Simulation summary

Task: estimate the HSEsol result for cubic boron arsenide (space group F-43m, No. 216).
Answer: total magnetic moment per atom 0.00 Bohr magnetons per atom

Q: What does DFT-r2SCAN give for Ca12PdV7O32 (space group P1) (remark: the magnetic order is undecided)?
A: The total magnetic moment per atom is 0.02 Bohr magnetons per atom.

Task: estimate the DFT-r2SCAN result for Ni2PbZr2 (space group Cmmm, No. 65).
Answer: total magnetic moment per atom 0.00 Bohr magnetons per atom

Task: estimate the DFT-r2SCAN result for CaMgS2 (space group P3m1).
Answer: total magnetic moment per atom 0.00 Bohr magnetons per atom

Task: estimate the r2SCAN+rVV10 result for Nb2O8ZnZr (space group C2/c, No. 15).
Answer: total magnetic moment per atom 0.00 Bohr magnetons per atom

Q: What does DFT-r2SCAN give for BaCuSe3Y (space group Cmcm, No. 63)?
A: The total magnetic moment per atom is 0.00 Bohr magnetons per atom.

Q: What does r2SCAN+rVV10 give for In5La3 (space group Cmcm, No. 63)?
A: The total magnetic moment per atom is 0.00 Bohr magnetons per atom.

Q: What does DFT-r2SCAN give for Fe5Ir3 (space group Cmmm, No. 65)?
A: The total magnetic moment per atom is 2.31 Bohr magnetons per atom.